DFT results

intermetallic HfCu4Cd in F-43m, (100) facet by r²SCAN => surface energy γ 2.0 J/m^2
ordered InAs0.875P0.125 in F-43m, (100) facet by r²SCAN+rVV10 => surface energy γ 0.9 J/m^2
BaMg2F6 in P4/mmm by r²SCAN => r2SCAN Boltzmann-transport lattice thermal conductivity κl along the best-conducting direction at 300 K 4.52 W/mK
thiospinel Ir2CuS4, wavelength: 633, thickness: 10 by r²SCAN+rVV10 => minimum ħω_p over polarizations 2.29 eV, ratio of the second-largest to the largest principal plasma energy 1, spectral width of the transparent region above the lowest plasmon frequency 0.00 eV, reflectance R at λ = 633 nm 33 %, Q_LSP (−ε′/ε″) at 633 nm 0.00, L* value 66